DFT results

Calculations on barium hexafluoroplumbate (BaPbF$_6$) (R$\bar{3}$m) with HSE06 yield a net magnetic moment μ of 0.0 μB per atom.
Calculations on TcBr3 (P-62m) with r2SCAN+rVV10 yield a ΔE$_f$ of -0.5 eV atom⁻¹.
Calculations on RbTlBr$_3$ (Fm$\bar{3}$m) with HSEsol yield a computed smallest direct band-gap energy E$_g$,dir of 1.65 eV, a computed band gap with SOC of 0.80 eV, a density of 4.62 g/cc and a ΔE vs. competing phases of 42 meV/atom.
Calculations on W$_3$Al (P4/mmm) with PBE yield a computed band-gap energy of 0.0 eV.
With PBE, we obtain for CsCoSn$_2$S$_6$ (P$\bar{3}$1m) a ΔE$_f$ of -0.6 eV atom⁻¹.
With r2SCAN+D4, we obtain for sulfur tetrachloride (SCl$_4$) (R3m) a computed band-gap energy of 2.9 eV.
With PBE, we obtain for SrMgGe (P4/nmm) a mean atomic volume of 27 Å3/atom.
Calculations on Li$_8$Pd$_9$Pb$_3$ (C2/m) with PBE yield a net magnetic moment μ of 0.0 μB per atom.
Calculations on Ni$_3$Fe$_2$TiO$_8$ (R$\bar{3}$m) with r2SCAN yield a ΔE$_f$ of -1.8 eV atom⁻¹.
With HSE06, we obtain for Sr2BeP2 (Cmc21) a computed band-gap energy of 0.3 eV.
Calculations on Cr$_2$GeO$_5$ (C2/c) with r2SCAN+U yield a computed band-gap energy of 2.8 eV.
With r2SCAN+U, we obtain for Na$_3$VNF$_5$ (P$\bar{1}$) a ΔE$_f$ of -2.6 eV atom⁻¹.
Calculations on Cs$_2$PdAs$_2$ (Cmcm) with an optimally tuned hybrid (PBE-based) yield a tuned SR EXX fraction of 20.2 % and a spread of the WF selected for tuning of 4.00 Å².
Calculations on NaGaBr$_2$Cl$_2$ (Fmm2) with r2SCAN+rVV10 yield a net magnetic moment μ of 0.0 μB per atom.
With r2SCAN, we obtain for K2NiVCl6 (P21/c) a density of 2.92 g/cc, a ΔE vs. competing phases of 35 meV/atom and an atomisation energy per atom of 3.59 eV atom⁻¹.
Calculations on InSbS$_3$ (Pnma) with the RPA on formation and cohesion (on PBEsol's orbitals) yield a cohesive energy in the random-phase approximation of 3.13 eV atom⁻¹ and an ACFDT-RPA formation energy of -0.51 eV atom⁻¹.